## MoBr4* → MoBr3* + Br* step on Si-terminated t-MoSi2(112) at a CH3 precoverage of 6.5 nm⁻², periodic surface cell of 1.24 square nanometres
harmonic transition-state theory on RPBE//rev-vdW-DF2 results
remark: the layer has a lower arrangement that the search missed; the surface itself rearranges; the layer rearranges into a higher form than its reference, and a lower one may exist; may include a further rebuilding of the surface; may be too fast, as any rise to the separated fragments isn't counted
log10 of the reactive sticking probability at 300 °C, assuming no blocking by the layer: -41.2

## CH2CHCH* on Si-terminated RhSi(011) (MnP prototype, b < a < c) at a preadsorbed Si coverage of 10.1 nm⁻², periodic surface cell of 1.58 square nanometres
RPBE//rev-vdW-DF2 results
remark: the same calculation in rev-vdW-DF2 missed its lab check on clean surfaces; the search may have missed a lower arrangement of the layer
ΔEf [CH4(g)/H2(g) reference]: 3.30 eV
adsorption energy difference from the bare surface (positive if weaker): -0.21 eV

## F-covered Au(100) at a coverage of 17.8 F atoms/nm², starting from the clean surface, in-plane supercell area: 1.34 nm2
r²SCAN+rVV10 results
remark: a rebuilt layer, which a real surface needn't reach
Q_Bader (mean) of added F bound to 1 Au: -0.54 e
⟨d(F–Au)⟩ for added F bonded to 1 Au: 1.918 Å

## the reaction Al(CH3)F* → Al(CH3)* + F* on Al-terminated D023-ZrAl3(110)
harmonic transition-state theory on optB88-vdW//rev-vdW-DF2 results
remark: the same calculation in rev-vdW-DF2 missed its lab check on barriers
log10(k1/s⁻¹), forward step, T = 200 °C: 8.3
log10(k1/s⁻¹), forward step, T = 300 °C: 9.2
log10(k1/s⁻¹), forward step, T = 400 °C: 9.8
log10 of the reverse rate constant in s⁻¹ at 300 °C, per site at unit coverages: 10.9

## α-cristobalite SiO2(101) with 4.9 single Si-OH groups per nm², reaction O-AlMe(OiPr)* + OH → O-Al(OH)(OiPr)* + Me (ligand's substitution by a radical; following O-H* + AlMe2(OiPr) → O-AlMe(OiPr)* + CH4; the grafted Al is bonded to one O and one OH of the surface), 1.63 nm² simulation cell
ωB97M-V//r²SCAN+rVV10 results
remark: not checked against measurements; a barrierless path may exist; an electron probably moves on adsorption; the saddle may be that of another motion; the surface has already gained unpaired spins
activation barrier relative to the adsorbed state: 0.30 eV

## shorted PbZr0.5Ti0.5O3-based FeCAP (P4mm phase, (001) orientation) with Ni(001) electrodes, 16 cation planes thick, ending in (Zr,Ti)O2 below and PbO above, ordered alloy, fcc Ni strained to fit the film, single domain
r²SCAN+rVV10 results
remark: not checked against measurements; an interface reacted; carriers spilled into the film in r2SCAN+rVV10, so barriers and fields reflect a pinned band edge, not the interface; such voltages were far off in lab checks, mostly with the wrong sign
built-in potential Vbi (n-type Schottky barrier at the top electrode minus that at the bottom, at D = 0): 0.46 V

## gas-phase reaction PtF6 + N2H4 → Pt(NH2NH)F5 + HF
transition-state theory with Eckart tunneling on ωB97M-V//ωB97X-D3(BJ) results
remark: this method missed its lab check on rates; in ωB97M-V at 300 °C it's limited by collisions, so only an upper bound; overstated, as the saddle lies below the reactants; strong spin-orbit coupling is left out
log10 of the per-collision reaction probability at 100 °C in the high-pressure limit: 0.0
log10 of the per-collision reaction probability at 200 °C in the high-pressure limit: 0.0
log10 of the per-collision reaction probability at 300 °C in the high-pressure limit: 0.0
log10 of the per-collision reaction probability at 400 °C in the high-pressure limit: 0.0

## wurtzite GaN [P63mc], As-Mg pair (As_{N}–Mg_{Ga}), charge 0, spin 1/2, about C3v symmetry, nucleus: Ga with 4 N at 1.93 to 2.00 Å, 4.88 Å from the atom with the most spin, mean of 3 alike
DFT-HSE06 results
remark: the isotropic part lacks core polarization
A_iso(⁶⁹Ga): -3.15 MHz
axial hyperfine coupling constant b of ⁶⁹Ga (with A∥ = a + 2b): 2.75 MHz

## amorphous In-Ga-Zn-O (In:Ga:Zn = 1:1:4), O atom (bonded to 1 Ga and 2 Zn; to 1 Ga and 3 Zn without the defect; 1.75 Å from the defect) at interstitial H (charge +1; as a hydroxyl; nearest metals Zn at 2.3 Å, Ga at 2.4 Å, Zn at 2.5 Å, Ga at 2.6 Å and Zn at 3.1 Å)
LAK on r²SCAN geometries results
remark: such values missed their lab check; a learned potential made the glass; includes a lasting rearrangement of the glass
¹⁷O quadrupole coupling C_Q (eQV_zz/h): 3.60 MHz

## bare molybdenum (110) substrate, band of the wag of H bonded to Mo and Si (the higher in wavenumber of 2 such; one mode per cell) at the reacting site before the step SiH2Cl* → SiH2* + Cl* (earlier: SiH2Cl2 dissociates at its bond to Cl), slab model with a cell area of 1.1 nm²
DFT-PBEsol results
remark: not checked against measurements
IR band intensity per simulation cell (electric field along the surface normal): 0.2 km/mol

## reaction Ti(NH3)CpCl2* → Ti(NH3)CpCl* + Cl* on N/Ti-terminated TiN(100)
rev-vdW-DF2 results
remark: this method puts whole depositions too far uphill
energy of reaction with all species adsorbed separately: -0.08 eV

## monoclinic HfO2 [P21/c], Ba on Hf's site next to Ti on Hf's site, charge -3, spin 1/2, about C1 symmetry, nucleus: Hf with 7 O at 2.06 to 2.21 Å, 3.2 Å from the atom with the most spin
DFT-HSE06 results
remark: hardly checked against measurements for such a metal; the isotropic part lacks core polarization
Hf-177 isotropic HFCC: 16.3 MHz
¹⁷⁷Hf anisotropic hyperfine parameter b (A∥ = a + 2b): 0.30 MHz

## amorphous In-Zn oxide (In:Zn = 1:5), O atom (of a hydroxyl; neighbours Zn at 1.99 Å (which has 4 O), Zn at 2.15 Å (4 O), Zn at 2.18 Å (5 O); H at 0.997 Å; 1.0 Å from the defect) at interstitial H (charge +1; as a hydroxyl; nearest metals Zn at 2.2 Å, Zn at 2.4 Å, Zn at 2.6 Å, Zn at 2.7 Å and In at 2.8 Å), 1 eV broadening, energy scale calibrated to ZnO's measured peak
r²SCAN with a full core hole results
remark: such values missed their lab check; a learned potential made the glass
onset energy of the oxygen K-edge NEXAFS spectrum at the 0.25 Mb level: 533.60 eV
centre of gravity of the oxygen K-edge X-ray absorption spectrum over 528–548 eV: 539.29 eV
location of the 1st of 2 maxima in the O K-edge absorption cross-section: 536.9 eV
hν at the 2nd of 2 O K-edge absorption maxima: 539.5 eV

## bare Ta(110) slab, O atom (in CO; bonded to C, and to 2 Ta of the surface) of reacted W(CO)6 (split into C5O5W (on Ta) and CO (on Ta)), coverage 0.81 × 10¹⁴ cm⁻²
r²SCAN ΔSCF on r²SCAN+rVV10 geometries results
remark: its lab check passed, but had no case like this; other products may be lower
O 1s binding energy (referenced to the Fermi level, calibrated to one measured line): 531.67 eV

## TiSi2 [Fddd], self-supporting film (orientation (111), thickness 0.87 nm), axes labelled so that a is shortest and c longest, 14-layer slab, both surfaces Si-terminated, cut plane 0.28 Å above the next Si layer, 4.4 Cl atoms/nm² in an ordered overlayer on the upper surface
DFT-r2SCAN results
DOS(EF) normalised by the number of atoms in the conductor: 0.420 states/(eV atom)

## a bilayer of HfSSe (Se-Hf-S from the bottom) on HfSSe (S-Hf-Se from the bottom) in AbC AbC stacking, sites lettered from the bottom, anions in capitals
optB86b-vdW results
remark: not checked against measurements
Ev vs. top-surface vacuum level: -5.842 eV
conduction band edge with respect to the vacuum level above the slab: -5.202 eV

## fluorinated β-Ga2O3(010) with 11.6×10¹⁴ F/cm², ligand transfer F* + SiF3Cl → Cl* + SiF4, which hands Cl to a top Ga atom (originally bonded to 3 F and 2 O), in-plane supercell area: 1.37 nm2
ωB97M-V//r²SCAN+rVV10 results
remark: r2SCAN+rVV10 missed its lab check on barriers; the barrier may be largely the molecule's release from another site; the surface is metastable, as it has a lower form
activation barrier relative to the adsorbed state: 0.48 eV
energy of the transition state relative to the isolated reactants: -0.39 eV
reverse activation barrier relative to the adsorbed products: 0.24 eV

## GaSb [F-43m], Ga vacancy at the Sb-core 90° Shockley partial, Burgers vector 1/6⟨112⟩, line along ⟨110⟩, glide plane (111), core structure: glide set, with the double-period reconstruction, one defect per 17.3 Å of line
DFT-r2SCAN results
distance of the lowest-energy site from the dislocation core centre, charge state -3: 1.2 Å
excess Voronoi volume of its most stable site in the clean dislocation core, for charge state -3: 2.3 %

## diamond cubic Si [Fd-3m], Al-Pt pair (Al_{Si}–Pt_{Si}), spin-polarized, total moment 0 μB at charge state +1 and 1 μB at charge state 0
DD-r²SCAN results
mass-weighted displacement ΔQ between charge states +1 and 0: 2.43 amu^½ Å
max. atomic displacement, +1/0: 0.13 Å

## amorphous In-Ga oxide (In:Ga = 1:5), O atom (neighbours Ga at 1.83 Å (which has 4 O), Ga at 1.84 Å (4 O), In at 2.19 Å (6 O)), defect-free, quenched sample 6, 1 eV broadening, energy scale calibrated to ZnO's measured peak
r²SCAN with a full core hole results
remark: not checked against measurements; a learned potential made the glass
cross section at the 1st of 3 maxima in the O K-edge NEXAFS spectrum: 1.07 Mb
O K-edge absorption cross section at the 2nd of 3 peaks: 0.95 Mb
O K-edge XAS peak height (absolute cross section, 3rd of 3 peaks): 0.38 Mb

## Co substituting for Al at the Al3Sc(111)/N-terminated WC-type TaN(0001) coincidence interface, one solute atom per 0.87 nm², with TaN strained -1.6% and -1.6% to fit a 1:4 surface-cell match at 0° rotation
DFT-PBEsol results
remark: not checked against measurements; an idealized interface, with no sites tried inside the TaN
E_seg,min (from a substitutional site in bulk Al3Sc, negative if bound): -0.12 eV

## a-In-Zn-O (cation ratio In:Zn = 5:1), O atom (bonded to 3 In at 2.03 to 2.10 Å), no defects, quench #3
LAK on r²SCAN geometries results
remark: such values missed their lab check; a learned potential made the glass
¹⁷O quadrupole coupling C_Q (eQV_zz/h): 4.14 MHz

## hydroxylated hexagonal La2O3(0001), with 10.0 OH per nm², etch step HF(g) → F (on 1 La) + H (on 1 OH), with the surface's La-O parted (HF splitting its H-F bond, starting over La and O), lateral cell size: 1.20 nm²
r²SCAN+rVV10 results
remark: the surface has many forms, and lower ones may exist; the surface is metastable, as it has a lower form
ΔE_ZPE of adsorption into the pre-reaction state: 0.06 eV
ZPE correction to ΔE_rxn (product relative to separated reactants): 0.10 eV

## amorphous In-Ga-Zn-O (In:Ga:Zn = 10:1:1), O atom (bonded to 3 In and 1 Ga; 2.88 Å from the defect) at an O vacancy (charge 0; the missing O was bonded to 3 In and 1 Ga; nearest metals Ga at 1.5 Å, In at 2.2 Å, In at 2.2 Å, In at 2.8 Å and In at 3.6 Å)
DFT-r2SCAN results
remark: such values missed their lab check; a learned potential made the glass; the structure isn't a minimum in HSE06; includes a lasting rearrangement of the glass
¹⁷O quadrupole coupling C_Q (eQV_zz/h): -2.38 MHz
asymmetry parameter η of the electric field gradient tensor: 0.26